Q: What does rev-vdW-DF2 give for atomic H adsorbed on Ru/Si-terminated CsCl-type RuSi(110) precovered with 10.3 F per nm² (0.97 nm² cell) (remark: the surface itself rearranges; the layer rearranges into a lower form than its reference; an adsorbed state may be short-lived; the layer has a lower arrangement that the search missed; the search may have missed a lower arrangement of the layer; may include a further rebuilding of the surface; the layer is metastable)?
A: The net Bader charge of the adsorbate is -0.27 e, the ΔWF on adsorption is 0.00 eV and the wavenumber of the stiffest harmonic adsorbate mode is 1818 cm^-1.

Q: What does B2GP-PLYP-D3(BJ)//ωB97X-D3(BJ) give for the gas-phase dissociative ionization e⁻ + NbCl4(NHtBu) → NbCl4⁺ + NHtBu + 2 e⁻ (remark: not checked against measurements)?
A: The thermochemical threshold at 0 K is 10.51 eV.

Q: What does PBEsol ΔSCF on r2SCAN+rVV10 geometries give for an O atom (bonded to C, and to Ti of the surface; accepting an H bond from O) of intact adsorbed hexafluoroacetylacetone (enol) on bare anatase TiO2(101) (coverage 0.86 per nm²) (remark: not checked against measurements; at best metastable, as a reacted form is lower)?
A: The O 1s binding energy shift with respect to O bonded to C in Hhfac vapor is -1.99 eV.

Task: estimate the RPBE//rev-vdW-DF2 result for SiH3Cl adsorbed on Si-terminated Mo3Si(110) precovered with 17.0 O per nm² (1.35 nm² cell) (remark: the same calculation in rev-vdW-DF2 missed its lab check on clean surfaces; the surface itself rearranges; the layer rearranges into a lower form than its reference; it may split as it lands; the search may have missed a lower arrangement of the layer; may include a further rebuilding of the surface; it binds differently on the clean surface).
Answer: adsorption energy penalty vs. the clean surface (positive = weaker binding) 1.03 eV

Task: estimate the HSE06 result for C on B's site next to a vacancy of B in BN [F-43m] (charge +1, spin 3/2, about Cs symmetry, nucleus: N with 3 B at 1.53 Å, with the most spin).
Answer: smallest-magnitude principal value of the ¹⁴N hyperfine tensor 3.59 MHz, ¹⁴N HFC principal value Aii (second largest in magnitude) 3.59 MHz, largest-magnitude principal component of the nitrogen-14 hyperfine interaction 40.0 MHz and core contribution to A_iso(¹⁴N) -12.2 MHz

Task: estimate the r2SCAN molecular dynamics result for one impact of a neutral 50 eV Ar atom on bare W(110) (incident along the normal, on a line that passes 1.57 Å from W at the top and 1.69 Å from W at the top, slab at 0 K, at the moment of the greatest force on the projectile) (remark: one trajectory, not a mean).
Answer: force experienced by the projectile 81.1 eV/Å, d(projectile–nearest W) 1.47 Å, depth of the impinging particle referenced to the topmost atom of the host (positive downwards) 0.79 Å and projectile KE 1.51 eV

Q: What does PBEsol on HSE06 geometries give for a Ca atom occupying a Ga lattice site next to an As atom occupying a N lattice site in gallium mononitride (charge 0, spin 1/2, about C3v symmetry, nucleus: Ga with 3 N at 1.91 to 1.95 Å and 1 As at 2.28 Å, 2.28 Å from the atom with the most spin, mean of 3 alike)?
A: The ⁶⁹Ga quadrupole coupling constant is 17.5 MHz and the ∫(ρ↑ − ρ↓) dV over the atom's Voronoi cell is 0.011 electrons.

Q: What does RPBE give for Pt_1 on Ta(100) (remark: the same calculation in r2SCAN+rVV10 missed its lab check on metal adatoms)?
A: The adatom adsorption energy E_ads (gas-phase atom as zero, negative if bound) is -6.831 eV.

Q: What does PBEsol ΔSCF on r2SCAN geometries give for a Ti atom occupying an In lattice site in indium monophosphide (charge +1, atom: P with 1 Ti at 2.40 Å and 3 In at 2.61 Å, 2.4 Å from the defect) (remark: such values missed their lab check, which had only other elements; one k-point can split like atoms by about 0.3 eV)?
A: The binding-energy shift of the P 2p photoemission peak from its position in the defect-free material is 0.19 eV.

Task: estimate the PBEsol result for ZrO₂ in the tetragonal P42/nmc phase with 9.38% lanthanum and 9.38% vanadium substitution on the cation sublattice (unstressed, disorder represented by a single Zr₂₆La₃V₃O₆₄ quasirandom cell) (remark: the same calculation in r2SCAN+rVV10 missed its lab check; the tetragonal cell is distorted, and is tetragonal only on average).
Answer: average clamped static dielectric constant 36.7, lowest eigenvalue of the clamped static dielectric tensor 26.7, intermediate principal clamped static permittivity ε^S 37.6 and highest principal static relative permittivity at constant strain 45.7

Q: What does PBEsol give for the band of the symmetric C-H stretch of CH3 bonded to Si (3 modes per cell) at the reacting site after the step O-H* + SiMe3(NMe2) → O-SiMe3* + HNMe2 on Si(111) with a full monolayer of OH groups in on-top sites (cell area 1.2 nm²) (remark: an idealized termination; the product may have lower forms)?
A: The bond length averaged over the stretching bonds is 1.104 Å.

Q: What does r2SCAN+rVV10 give for one CH4 molecule in a-GeS₂ (at rest in the lowest-energy site of one cell, centered 3.81 Å from the nearest atom of the pristine glass, shortest contact H–S 3.12 Å) (remark: a learned potential made the glass)?
A: The rigid-host harmonic ω_max of the guest is 3120 cm^-1, the 2nd highest harmonic frequency of the guest (host atoms fixed) is 3120 cm^-1, the 3rd highest harmonic frequency of the guest (host atoms fixed) is 3110 cm^-1, the 4th highest harmonic eigenfrequency of the guest with the glass immobilised is 2990 cm^-1, the 5th highest harmonic eigenfrequency of the guest with the glass immobilised is 1540 cm^-1 and the 6th highest harmonic eigenfrequency of the guest with the glass immobilised is 1540 cm^-1.

Q: What does RPBE ΔSCF on r2SCAN+rVV10 geometries give for a C atom (bonded to 3 H and C) of intact adsorbed butanal on bare Co(0001) (coverage 1.19 per nm²) (remark: not checked against measurements; the hole is probably overscreened in this small cell; a charge-transfer final state, so the main line may lie higher)?
A: The core-level C 1s binding-energy shift (relative to C bonded to 3 H and C in gaseous butanal, after adding the adsorbate-free surface's work function) is -0.50 eV.

Q: What does r2SCAN+rVV10//rev-vdW-DF2 give for the reaction CH3OH* → CH2OH* + H* on Mo(321) precovered with 3.0 (CH3)3CN per nm² (1.67 nm² cell) (remark: not checked against measurements; the layer has a lower arrangement that the search missed; the search may have missed a lower arrangement of the layer)?
A: The ΔE of reaction with adsorbates at infinite separation is -0.91 eV.

Q: What does r2SCAN give for a Sn atom occupying a Ga lattice site next to a Mg atom occupying a Ga lattice site in gallium monoarsenide (in the q = 0 charge state)?
A: The Ga Bader charge (one atom, 4.5 Å from the defect center) is 0.67 e, the average Bader charge of 4 Ga atoms 5.3 Å from the defect center is 0.67 e and the Ga Bader charge (one atom, 6.0 Å from the defect center) is 0.67 e.

Task: estimate the DD-PBE0 on HSE06 geometries result for a F interstitial defect next to a Nb atom occupying a Hf lattice site in monoclinic hafnium(IV) oxide [#14] (charge -1, spin 1/2, about C1 symmetry, nucleus: Hf with 7 O at 2.04 to 2.26 Å, 3.44 Å from the atom with the most spin) (remark: hardly checked against measurements for such a metal; the isotropic part lacks core polarization).
Answer: isotropic component of the ¹⁷⁷Hf hyperfine tensor 13.3 MHz and dipolar ¹⁷⁷Hf hyperfine coupling constant T (A∥ = a_iso + 2T) -0.32 MHz

Q: What does HSE06 on r2SCAN geometries give for an interstitial Rh in OSG (SiCOH) (a quarter of bridging linkages CH₂) (charge state q = +1, electron chemical potential at midgap, average over the cells' most stable sites) (remark: not checked against measurements; the glass is a bond-switching model)?
A: The solution energy relative to a free rhodium atom is -0.94 eV.

Q: What does r2SCAN+rVV10 give for one Cr adatom on freestanding perfect 1H-MoS₂ monolayer with the in-plane lattice expanded by 6% biaxially (relaxed adsorption geometry) (remark: the spin state depends on the k-mesh)?
A: The local magnetic moment on the Cr atom from Hirshfeld partitioning is 4.20 μ_B and the N↑ − N↓ is 6 μ_B.

Task: estimate the rev-vdW-DF2 result for H out-diffusion at the ferromagnetic Ni(111) surface (H overlayer of areal density 10.5 nm⁻² (5 atoms per cell), most weakly held atom rising from its optimal site 2.15 to 4.3 Å beneath the surface to its optimal site no more than 2.15 Å beneath it, remainder left adsorbed) (remark: not checked against measurements).
Answer: effective barrier for the overall process, ZPE not included 0.44 eV, zero-point energy correction to the barrier 0.05 eV and attempt frequency ν0 (T = 300 °C) 8.1e+12 s⁻¹

Task: estimate the DD-PBE0 on HSE06 geometries result for N on O's site next to interstitial H in MgO [Fm-3m] (charge +1, spin 1/2, about Cs symmetry, nucleus: O with 6 Mg at 2.10 to 2.12 Å, 2.96 Å from the atom with the most spin, mean of 2 alike).
Answer: isotropic ¹⁷O hyperfine constant A_iso -0.88 MHz, axial component of the ¹⁷O hyperfine tensor, (A∥ − A_iso)/2 -1.93 MHz, eQV_zz/h at the ¹⁷O nucleus 0.30 MHz and ∫(ρ↑ − ρ↓) dV over the atom's Voronoi cell 0.009 electrons

Q: What does r2SCAN give for an O atom (bonded to 1 In and 2 Ga; 2.75 Å from the defect) at an O vacancy holding one H (charge +1; as H on metal; the missing O was bonded to 3 Ga; nearest metals Ga at 1.7 Å, Ga at 1.9 Å, Ga at 2.2 Å, In at 3.2 Å and Ga at 3.7 Å) in amorphous ternary oxide containing indium and gallium in a mole ratio of 1 to 2 (remark: such values missed their lab check; a learned potential made the glass; includes a lasting rearrangement of the glass)?
A: The C_Q(¹⁷O) is 5.12 MHz and the asymmetry parameter of the nuclear quadrupole interaction is 0.46.

Q: What does r2SCAN with semicore states give for an O atom (bonded to 4 In at 2.06 to 2.58 Å) in amorphous In-Ga-Zn oxide (In:Ga:Zn = 10:1:1) (defect-free, quenched sample 5) (remark: such values missed their lab check; a learned potential made the glass)?
A: The C_Q(¹⁷O) is -1.32 MHz.

Task: estimate the r2SCAN result for Ni on Ga's site at the P core of the Lomer edge dislocation in GaP [F-43m] (Burgers vector 1/2⟨110⟩, line along ⟨110⟩, glide plane (001), core structure: 5/7 ring, one defect per 15.4 Å of line) (remark: the crystal between the cell's cores is strongly sheared).
Answer: distance between nickel and its closest atom in the bulk, charge -1 2.27 Å, Lowdin charge of Ni, bulk defect in charge state -1 0.83 e and Hirshfeld μ(Ni), bulk site, charge state -1 1.23 μ_B

Task: estimate the rev-vdW-DF2 result for Ru(CO)₄/Al-terminated RuAl(100) with an H precoverage of 13.0 nm⁻² (surface cell area 1.07 nm²) (remark: this method missed its lab check on clean surfaces; the layer rearranges into a higher form than its reference, and a lower one may exist; it may split as it lands).
Answer: adsorption energy (negative values indicate binding) -2.97 eV and adsorption energy penalty vs. the clean surface (positive = weaker binding) 0.11 eV

Task: estimate the ωB97M-V//ωB97X-D3(BJ) result for the gas-phase protolysis ZrCl4 + (CH3)3CNH2 → Zr((CH3)3CNH)Cl3 + HCl (remark: this method missed its lab check on transition metals' reaction enthalpies).
Answer: enthalpy change of the reaction at 298 K 57.4 kJ/mol, ΔG_rxn (100 °C, 1 bar) 62.4 kJ/mol, ΔG_rxn (200 °C, 1 bar) 64.3 kJ/mol, ΔG_rxn (300 °C, 1 bar) 66.3 kJ/mol and ΔG_rxn (400 °C, 1 bar) 68.2 kJ/mol

Task: estimate the r2SCAN+rVV10 result for one Kr atom in a-Zr₂Al₂O₇ (single-cell bottleneck, center-to-nearest-atom distance 1.01 Å in the pristine glass, closest approach 2.64 Å between Kr and O) (remark: not checked against measurements; a learned potential made the glass; bonds of the glass change; the gas only turns or shifts at the saddle; the barrier is only a lower bound for its path; a lower path may be missing).
Answer: percolation barrier for permeation through the glass, measured from the free gas 6.51 eV, diffusion activation energy ED (maximum along the most favourable pathway through the glass, measured from the most stable site) 4.70 eV and zero-point contribution to the permeation barrier 0.02 eV

Q: What does RPBE on r2SCAN geometries give for dissolved Y in nickel disilicide [#225] (element-rich limits at μi = μi(pure element) or where a vacancy formation energy reaches zero, other compounds neglected) (remark: the same calculation in r2SCAN missed its lab check; this route is in doubt)?
A: The activation energy for Ni-vacancy-mediated diffusion at equilibrium under Ni-rich conditions, referenced to the most stable site is 6.59 eV and the activation energy for Ni-vacancy-mediated diffusion at equilibrium under Si-rich conditions, referenced to the most stable site is 4.24 eV.

Q: What does r2SCAN give for a Zn atom (bonded to 4 O; 2.01 Å from the defect) at an O vacancy (charge +2; the missing O was bonded to 4 Zn; nearest metals Zn at 2.0 Å, Zn at 2.1 Å, Zn at 2.3 Å, Zn at 2.5 Å and Zn at 3.5 Å) in amorphous ternary oxide containing indium and zinc in a mole ratio of 1 to 2 (remark: not checked against measurements; a learned potential made the glass; includes a lasting rearrangement of the glass; without the cell's charged background, about 0.2 eV higher per unit of positive charge; with the core hole its sign may differ)?
A: The initial-state Zn 1s binding energy relative to the average for zinc in the defect-free film is 0.43 eV and the defect-induced initial-state shift in the Zn 1s binding energy of the same atom is 0.36 eV.

Task: estimate the HSE06 on r2SCAN geometries result for an O atom (bonded to 2 In, 1 Ga and 1 Zn; 3.38 Å from the defect) at an O vacancy with one H 2.1 Å away (charge -1; as H on metal; the missing O was bonded to 1 In and 3 Zn; the metals nearest to the vacant site are Zn at 1.6 Å, Zn at 1.9 Å, In at 2.0 Å, Zn at 2.7 Å and Zn at 3.3 Å) in non-crystalline In–Ga–Zn oxide with [In]:[Ga]:[Zn] = 3:1:1 (remark: such values missed their lab check; a learned potential made the glass; it may ionize in a larger cell; metals trap two of the electrons, and in HSE06 such forms are almost never as stable as charge +1).
Answer: C_Q(¹⁷O) -2.41 MHz

Q: What does HSE06 on r2SCAN geometries give for an added Ru atom in a-WO₃ (net charge 0, mean of per-cell minimum-energy sites) (remark: not checked against measurements; a learned potential made the glass; charge or spin leaves the guest in some cells; the glass settled further in some cells)?
A: The solution energy relative to a free ruthenium atom is -3.63 eV.

Q: What does r2SCAN+rVV10 give for cubic rocksalt (B1) AlN with lithium and silicon substituting 8.33% and 16.7% of the cations, respectively (unstressed, disorder represented by a single Al₃₆Si₈Li₄N₄₈ quasirandom cell)?
A: The average Bader charge per Al atom is 2.54 e, the average Bader charge per Li atom is 0.88 e, the average Bader charge per Si atom is 3.15 e and the average Bader charge per N atom is -2.50 e.

Q: What does ωB97M-V//ωB97X-D3(BJ) give for the silyl-transfer reaction SiH₂I₂ + SiH₂Cl₂ → SiH₂ISiHCl₂ + HI in the gas phase?
A: The Eckart tunnelling correction κ for the highest-energy TS at 100 °C is 1.6, the Eckart tunnelling correction κ for the highest-energy TS at 200 °C is 1.3, the Eckart tunnelling correction κ for the highest-energy TS at 300 °C is 1.2 and the Eckart tunnelling correction κ for the highest-energy TS at 400 °C is 1.1.